DFT results

## amorphous mixed oxide of indium, gallium and zinc in the atomic proportions 2:3:1, Ga atom (bonded to 4 O; 3.90 Å from the defect) (the lower in coupling of 2 such) at an O vacancy (charge 0; the missing O was bonded to 1 In and 2 Ga; nearest metals Ga at 1.7 Å, Ga at 1.8 Å, In at 2.6 Å, In at 3.2 Å and Zn at 3.5 Å)
LAK on r2SCAN geometries results
remark: such values missed their lab check; a learned potential made the glass
gallium-71 quadrupolar coupling C_Q: -8.8 MHz

## polar orthorhombic (Pca21) ZrO2 with Mg on 6.25% of the cation sites and compensating vacancies on 3.12% of the O sites, (001) film at 0% biaxial strain, one quasi-random Zr30Mg2O62 cell, uniform polarization reversal with oxygen crossing the cation planes, through Pbcm
r2SCAN+rVV10 results
remark: this method missed its lab check; the polar phase is strongly distorted; includes an atom's hop to another site; real films switch at far lower fields
intrinsic coercive field from the maximum slope of the switching path, forward: 21.6 MV/cm
intrinsic coercive field for backward switching, from the steepest slope of the energy path: 11.9 MV/cm

## substitutionally N-doped HfS2 (P-3m1, 1.04% of S sites, 3.1×10²⁰ cm⁻³), bulk layered crystal, periodic array of neutral dopants, at the undoped r2SCAN+rVV10 lattice, no spin-orbit coupling
LAK on r2SCAN+rVV10 geometries results
remark: not checked against measurements
Fermi level position below the VBM in a rigid-band model of the undoped host with the same number of holes: 0.063 eV
D(EF) for rigid bands of the pure host at matched hole density: 4.7e+21 per eV per cm³

## non-crystalline In-Ga oxide of metal composition In:Ga = 2:1, O atom (bonded to 1 In and 2 Ga; to 2 In and 2 Ga without the defect; 1.74 Å from the defect) at interstitial H (charge -1; as a hydroxyl; nearest metals In at 2.4 Å, Ga at 2.4 Å, In at 2.6 Å, In at 2.6 Å and In at 3.1 Å)
LAK on r2SCAN geometries results
remark: such values missed their lab check; a learned potential made the glass; metals trap two of the electrons, and in HSE06 such forms are almost never as stable as charge +1; includes a lasting rearrangement of the glass
NQCC C_Q for ¹⁷O: 3.06 MHz

## monoclinic zirconium(IV) oxide, Ba replacing Zr, net spin 1 μB at charge -1 and 0 μB at charge -2
DFT-HSE06 results
remark: one charge is never the lowest (negative U)
(-1/-2) defect level above the top of the valence band: 1.48 eV
(-1/-2) defect level below the bottom of the conduction band: 3.81 eV

## substitutional lanthanum on an titanium site in a-TiB2, mean over sites
RPBE on r2SCAN geometries results
remark: not checked against measurements; a learned potential made the glass
site-substitution energy against elemental bulk La and Ti: 3.25 eV

## anatase TiO2(101), bare, reaction SiCl4 → SiCl3* + Cl* (dissociative adsorption), 1.16 nm² cell
r2SCAN+rVV10 results
ε_HOMO of the starting slab relative to the vacuum level: -7.85 eV
slab LUMO energy relative to vacuum before the reaction step: -4.97 eV
change in the supercell dipole moment along the outward surface normal from the pre-reaction surface to the TS: -0.22 e Å

## clean Ir(111), C atom (in CH2O; bonded to 2 H and O, and to Ir of the surface) of the adsorbed product of the step OMe* → H2C=O* + H* (earlier: OMe is adsorbed alone), coverage 0.98 per nm²
RPBE ΔSCF on r2SCAN+rVV10 geometries results
remark: the product may have lower forms
C 1s core-level binding energy relative to EF (calibrated against one experimental peak): 284.40 eV

## non-crystalline Ga-Zn oxide of metal composition Ga:Zn = 1:1, O atom (bonded to 2 Ga and 1 Zn; 2.47 Å from the defect) at an O vacancy holding two H (charge 0; as two H on metals; the missing O was bonded to 2 Ga and 1 Zn; nearest metals Ga at 1.8 Å, Ga at 1.9 Å, Zn at 2.4 Å, Zn at 2.6 Å and Ga at 3.4 Å)
DFT-r2SCAN results
remark: such values missed their lab check; a learned potential made the glass; includes a lasting rearrangement of the glass
NQCC C_Q for ¹⁷O: 4.23 MHz
ηQ: 0.45

## clean amorphous HfO2, C atom (in C2H5S; bonded to 3 H and C) of reacted EtSH (split into C2H5S (on Hf) and H (on O)), coverage 0.84 per nm²
HSE06 ΔSCF on r2SCAN+rVV10 geometries results
remark: its lab check passed, but had no case like this; one small patch, and a learned potential made the glass; other products may be lower
C 1s BE (vs. E_vac of the adsorbate-free surface, one-point calibration to experiment): 289.74 eV

## single aluminum adatom at the B-type step edge, with its triangular microfacet, on magnesium (0001)
transition-state theory on PBEsol with r2SCAN+rVV10's prefactor results
remark: the same calculation in r2SCAN+rVV10 missed its lab check on barriers; the adatom is metastable, as it's lower once it enters or rearranges the surface; only a scale, as the barrier is under 3 kT
terrace hopping rate per path at 25 °C: 9.1e+11 s⁻¹
terrace hopping rate per path at 100 °C: 1.1e+12 s⁻¹
terrace hopping rate per path at 250 °C: 1.3e+12 s⁻¹
terrace hopping rate per path at 400 °C: 1.4e+12 s⁻¹

## reaction Co(iPr-amd)2(g) + CH3CH(CH3)OH(g) → Co(s) + 2 HiPr-amd(g) + CH3C(CH3)O(g), HiPr-amd: N,N'-diisopropylacetamidine, iPr-amd: N,N'-diisopropylacetamidinate
ωB97M-V with measured sublimation enthalpies results
remark: this method missed its lab check
ΔH(298 K) of reaction: -0.64 eV

## amorphous In-Ga-Zn oxide (In:Ga:Zn = 4:1:1), O atom (bonded to 2 In and 1 Ga; 3.17 Å from the defect) at interstitial H (charge -1; as a hydroxyl; nearest metals Ga at 2.5 Å, Ga at 2.5 Å, In at 2.6 Å, In at 2.7 Å and In at 2.8 Å)
HSE06 on r2SCAN geometries results
remark: such values missed their lab check; a learned potential made the glass; the structure isn't a minimum in HSE06; metals trap two of the electrons, and in HSE06 such forms are almost never as stable as charge +1
NQCC C_Q for ¹⁷O: 5.49 MHz

## splitting of adsorbed SiH4 into adsorbed SiH3 and one hydrogen adatom on Si-terminated NiSi2(111) with silicon predeposited at an areal density of 15.6 atoms/nm², 1.15 nm² cell
RPBE//rev-vdW-DF2 results
remark: the reactant is unbound in this method, so this means little
activation barrier relative to the adsorbed reactant: 0.99 eV

## BiSbTe3 (space group P2/m), Zn on Bi's site, an ordered alloy
DD-RSH-CAM results
dNN(Zn–Te) at q = -1: 2.64 angstrom
Zn displacement from the ideal lattice site, charge state -1: 1.00 angstrom

## wurtzite zinc monoxide (space group P63mc), Rh replacing Zn, charge +2, spin 1/2, about Cs symmetry, nucleus: Zn with 4 O at 1.92 to 2.09 Å, 3.0 Å from the atom with the most spin, mean of 2 alike
r2SCAN on HSE06 geometries results
⁶⁷Zn quadrupolar coupling constant CQ: 30.7 MHz
integrated spin magnetization in the atom's Voronoi volume: -0.001 electrons

## an O vacancy with added 2 H near the interface of orthorhombic HfO2(100) on amorphous SiO2, 0.7 Å into the orthorhombic HfO2 from interface 1
DFT-r2SCAN results
remark: one site in one model; a lower state of another sort isn't counted; not checked against measurements
ΔE_pass vs. H2 molecules (exothermic < 0), EF at midgap of o-HfO2: -0.73 eV

## Hf(NH3)Br4(a) → HfBr4(a) + NH3(a), HfN(100), Hf/N termination
rev-vdW-DF2 results
remark: this method puts whole depositions too far uphill
reaction energy relative to isolated adsorbed species, without coadsorbate interactions: 0.04 eV

## the reaction AlH3(N(CH3)3)* → AlH2(N(CH3)3)* + H* on Al/Co-terminated CoAl(110) precovered with 6.6 Cl per nm², 0.91 nm² cell
RPBE//rev-vdW-DF2 results
remark: the layer rearranges into a higher form than its reference, and a lower one may exist
activation barrier relative to the adsorbed reactant: 0.07 eV
transition-state energy relative to the gas-phase reactant: -1.46 eV
ΔΔE_TS (covered − clean, each vs. gas phase): 0.98 eV

## a shorted capacitor of polar (Pca21) ZrO2 (001) between Ti-ended TiN(111) electrodes, 8 cation planes thick, rock-salt TiN strained to fit the film, abrupt single-domain model, polarization counted from cubic fluorite, with 1/2 O removed and 1/2 N added for each outermost cation at its top interface, polarized toward the top interface
RPBE on r2SCAN+rVV10 geometries results
remark: the same calculation in HSE06 missed its lab check; a band edge is near the Fermi level in r2SCAN+rVV10, so carriers may spill into the film; electrons in the film probably pin an interface's barrier
electron SBH at the interface on the tail side of the polarization vector: 0.74 eV
electron Schottky barrier height with polarization pointing toward the interface: 0.16 eV
Schottky barrier for holes ΦBp (P away from the contact): 3.23 eV
hole Schottky barrier height with polarization pointing toward the interface: 3.81 eV

## C/D0_23-ZrAl3(110) (Al-terminated), with C as atoms, 1.47 nm² cell
RPBE//rev-vdW-DF2 results
remark: not checked against measurements; the surface itself rearranges; at best metastable in rev-vdW-DF2
mean formation energy per adsorbate at 10.2 per nm², against CH4(g) and H2(g): 2.21 eV

## cleavage of the Si–N bond by aqueous H2F3⁻ in the Si(CH3)(OH)2-NHSiH3 cluster model of SiCN, 3 further explicit waters, etchant at 1 mol/L, associative path
LC-ωPBE-D3(BJ)/SMD//B3LYP-D4 results
remark: this method missed its lab check
free energy of the pre-reaction complex with respect to the isolated reactants at 25 °C: 19.7 kJ mol⁻¹
G(TS1) − G(separated reactants) for Si–F formation at 25 °C: 59.1 kJ mol⁻¹
ΔG of the adduct intermediate with respect to the separate reactants at 25 °C: 10.3 kJ mol⁻¹
Gibbs free energy of the product complex relative to the separated reactants at 25 °C: -23.4 kJ mol⁻¹

## gas-phase oxidative addition Ir(Me-amd)(CO) + H2 → IrH2(Me-amd)(CO), Me-amd: N,N'-dimethylacetamidinate
ωB97X-D3(BJ) results
ΔSr(T = 298 K, P = 1 bar): -121.8 J/(mol K)
ΔZPE_rxn: 17.8 kJ mol⁻¹

## Rh(CH2CHCH2)(CO)(ad) → Rh(CH2CHCH2)(ad) + CO(ad) on RhSi(011) (MnP prototype, axis lengths b < a < c, Si-terminated) with Si precoverage 15.2 nm⁻², 1.58 nm² cell
RPBE//rev-vdW-DF2 results
remark: the surface itself rearranges
activation barrier relative to the adsorbed reactant: 0.37 eV
Ea,rev (from separately adsorbed products): 0.07 eV

## t-phase HfO2 (P42/nmc) with 12.5% Y (cation-site basis) and 3.12% compensating O vacancies (O-site basis), clamped to the polar phase's (111) plane at +2% biaxial strain, in its own lowest orientation, one quasi-random Hf28Y4O62 cell
DFT-r2SCAN results
remark: the same calculation in r2SCAN+rVV10 missed its lab check; the tetragonal cell is distorted, and is tetragonal only on average
energy relative to the polar o-phase (Pca2_1) film: -7.2 meV per formula unit

## θ-aluminum(III) oxide, N replacing O, on the O site with 3 Al neighbours at a mean 1.83 Å, net spin 1 μB at charge +2 and 0 μB at charge +1, in a metastable form at charge +1
DD-r2SCAN results
offset ΔQ of the potential energy curve minima for charge states +2 and +1: 2.78 amu^½ Å
maximum atomic displacement between charge states +2 and +1: 0.40 angstrom

## a single Cu adatom at a B step (with a triangular microfacet) of Os(0001)
transition-state theory on PBEsol with r2SCAN+rVV10's prefactor results
remark: the same calculation in r2SCAN+rVV10 missed its lab check on barriers
hopping rate per path for step descent at 25 °C: 24000 s⁻¹
hopping rate per path for step descent at 100 °C: 950000 s⁻¹
hopping rate per path for step descent at 250 °C: 6.2e+07 s⁻¹
hopping rate per path for step descent at 400 °C: 6.2e+08 s⁻¹

## interstitial Zn in amorphous Zn2SiO4, mean over cells' lowest sites
PBEsol on r2SCAN geometries results
remark: not checked against measurements; a learned potential made the glass; charge or spin leaves the guest in some cells; a charge between them is left out, as it didn't stay on the guest
(+2/0) defect level above the top of the valence band: 1.85 eV

## ScCl3 + SiHCl3 → Sc(SiCl3)Cl2 + HCl (silylation, gas phase)
ωB97X-D3(BJ) results
remark: an atom bridges the metal and another atom in the product
r(Sc–Si) for the bond formed in the first product: 2.62 angstrom
Sc-Si Mayer BO (bond formed, product 1): 0.70
Sc Hirshfeld charge (first product): 0.49 e

## non-crystalline In-Zn oxide of metal composition In:Zn = 1:2, O atom (bonded to 1 In and 3 Zn; 2.96 Å from the defect) at interstitial H (charge -1; as a hydroxyl; nearest metals Zn at 2.2 Å, Zn at 2.4 Å, Zn at 2.5 Å, Zn at 2.5 Å and Zn at 2.6 Å)
HSE06 on r2SCAN geometries results
remark: such values missed their lab check; a learned potential made the glass; it may ionize in a larger cell; metals trap two of the electrons, and in HSE06 such forms are almost never as stable as charge +1; includes a lasting rearrangement of the glass
NQCC C_Q for ¹⁷O: -2.86 MHz

## non-crystalline Ga-Zn oxide of metal composition Ga:Zn = 1:5, H atom (of a hydroxyl; nearest O at 0.972 and 2.93 Å; its O has Zn at 1.98 Å (which has 4 O), Zn at 1.98 Å (4 O), Zn at 2.15 Å (5 O)) at interstitial H (charge -1; as a hydroxyl; nearest metals Zn at 2.4 Å, Zn at 2.5 Å, Zn at 2.5 Å, Zn at 2.8 Å and Zn at 3.1 Å)
HSE06 on r2SCAN geometries results
remark: such values missed their lab check, which had only other elements; a learned potential made the glass; it may ionize in a larger cell; metals trap two of the electrons, and in HSE06 such forms are almost never as stable as charge +1
electric quadrupole coupling constant C_Q of the ²H nucleus: 0.284 MHz
ηQ: 0.04

## CuCl (110), ligand transfer Cl* + SiI(CH3)3 → I* + SiCl(CH3)3, which hands I to a top Cu atom (originally bonded to 3 Cl), 1.60 nm² cell
RPBE//r2SCAN+rVV10 results
remark: not checked against measurements; the whole slab distorted, so it may not be the real surface
initial-state adsorption energy E_ads (negative values indicate binding): 0.30 eV
reaction energy ΔE = E(separated products) − E(separated reactants): -0.21 eV
reaction energy before product desorption, relative to the separated reactants: 0.41 eV
desorption energy of the product molecule: -0.62 eV
net reaction energy including product desorption, relative to the separated reactants, for the lowest-energy surface form found: -0.59 eV